DFT results

a single Co adatom on Cu(100) with a quarter monolayer of I
functional: r²SCAN+rVV10
remark: not checked against measurements; the added element's arrangement is assumed
E_a for hopping along the fast-diffusion direction: 0.577 eV